Simulation summary

Formula; Symmetry; Functional; Remark; Magnetic moment [μ_B/atom]
NdLiS₂; C2/m; r2SCAN meta-GGA; 4f moments left out; 0.00